{"formula": "perovskite-type SrTiO3/SrZrO3 superlattice with (111) interfaces", "case": "(m, n) = (1, 1) cation planes, stress σ = 0, SG P21/c, pc axes a ≤ b ≤ c", "xc": "PBEsol", "remark": "the same calculation in PBEsol on the r2SCAN+rVV10 structure missed its lab check", "optical permittivity along a": 5.36, "optical permittivity along b": 5.38, "optical permittivity along c": 5.38}